DFT results

compound & symmetry & system & theory & remark & result \\
\hline
tetragonal Ca1 Ir4 Si4 Zr1 & P4/mmm & germanium-on-silicon substitution (site 2 of 2), 1/16 substitution & GGA-PBEsol & - & density of states within about 0.4 eV of the Fermi level 0.308 states/eV per atom \\
monoclinic Ge1 Sc2 Te4 & C2/m & lead-on-germanium substitution, 1/5 substitution & DFT-LDA & - & substitution energy -0.4 eV \\
Be2SSe & I-42d & Br substituting for S, 1 in 8 & PET-OMat-S (machine-learned potential) & - & substitution energy 1.9 eV \\
cubic N2 Si1 & Pa$\bar{3}$ & gold-on-silicon substitution, 1/8 substitution & DD-RSH-CAM & - & calculated widest gap near the Fermi level 2.693 eV; net spin moment of the cell 1 μB; largest spin moment on one atom 0.310 μB \\
monoclinic Mn2 O6 Sb1 V1 & P2$_{1}$/c & (010) surface plane, 5.4 Å slab & HSE06 hybrid DFT & not the ground state & largest spin moment on one atom 4.320 μB \\
tetragonal Fe4 Si4 Y3 & I$\bar{4}$2m & scandium-on-yttrium substitution, 1/9 substitution & r²SCAN+SOC & - & density of states within about 0.4 eV of the Fermi level 0.810 states/eV per atom \\
tetragonal Br2 Cs1 F2 Rb1 & I4mm & barium-on-rubidium substitution, 1/5 substitution & WC & - & calculated gap between filled and empty levels 0.626 eV \\
orthorhombic Al4 Cu1 Ru3 & Pmmm & neutral aluminum on the ruthenium site (8-fold site), 32-atom supercell, elemental reference states & HSE06 hybrid DFT & doubtful: it includes the strain energy of another functional's geometry & formation energy 2.0 eV \\
orthorhombic In1 N4 P1 Zn2 & Pmn2$_{1}$ & mercury-on-indium substitution, 1/4 substitution & r2SCAN meta-GGA & - & substitution energy 3.5 eV \\
hexagonal As2 O6 Sr1 & P6$_{3}$/mcm & (10$\bar{1}$1) surface plane, 5.9 Å slab & r²SCAN+D3(BJ) & - & ionization energy 7.4 eV \\
Mg3 Zr4 & - & thin film exposing the (101) face, approximately 9 Å thick, {771} in cubic notation, with lithium replacing the outermost magnesium & r2SCAN meta-GGA & - & density of states within about 0.2 eV of the Fermi level 0.996 states/eV per atom \\
cubic Cu3 Mn1 Te4 & P$\bar{4}$3m & neutral interstitial oxygen, periodic cell with 32 atoms & r2SCAN meta-GGA & - & density of states within about 0.4 eV of the Fermi level 0.528 states/eV per atom; spin polarisation near the Fermi level 20.34 %; net spin moment of the cell 11.84 μB; largest spin moment on one atom 3.912 μB \\
orthorhombic Pt3 Sb2 & Ibam & (010) surface plane, 11.0 Å slab & r2SCAN meta-GGA & - & mean distance to the nearest neighbour 2.630 Å; distance between the film's outermost nuclei 9.101 Å; shortest distance between two atoms 2.596 Å \\
Ga2AlSb3 & Cmc21 & (100) surface, 13.0 Å film & TASK & - & ionization energy 4.9 eV \\
hexagonal Al1 Ti3 & P6$_{3}$/mmc & rhodium-on-titanium substitution, 1/18 substitution & MS-B86bl & doubtful: it includes the strain energy of another functional's geometry & substitution energy -0.7 eV \\
La3AlO & Pm-3m & neutral Al vacancy, 40-atom cell, from the pure elements & AM05 & doubtful: it includes the strain energy of another functional's geometry & formation energy 2.6 eV \\
WPt3 & P63/mmc & (0001) surface, 9.2 Å film & GGA-PBEsol & - & surface energy 2.0 J/m2 \\
tetragonal Cu1 Mo1 Rh2 & I4/mmm & - & SevenNet-l3i5 (machine-learned potential) & - & bulk modulus 203 GPa \\
HfTiGa4Al6 & I-42m & - & r2SCAN meta-GGA & - & density 5.356 g/cm³; mean distance to the nearest neighbour 2.608 Å; lattice constant a 5.629 Å; lattice constant c 13.05 Å; mean distance from Hf to its 12 nearest neighbours 2.831 Å; mean distance from Ti to its 12 nearest neighbours 2.810 Å \\
cubic Br6 K1 Rb1 Re1 & F$\bar{4}$3m & - & GGA-PBEsol & not the ground state & volume 31 Å³/atom \\
monoclinic Ni1 Pt4 & C2/m & - & r2SCAN meta-GGA & - & net magnetic moment 0.3 μB/atom \\
triclinic Al8 As1 Cs8 Te15 & P1 & - & HSE06 hybrid DFT & - & lattice constant a 10.65 Å; lattice constant b 10.72 Å; lattice constant c 14.06 Å \\
tetragonal Ca2 Sr1 Zn2 & I4/mmm & (100) surface plane, 4.9 Å slab & GGA-PBEsol & - & calculated band gap 0.0 eV \\
orthorhombic Fe1 Ni4 Pt3 & Immm & (010) surface plane, 9.4 Å slab & r2SCAN meta-GGA & - & work function 5.1 eV \\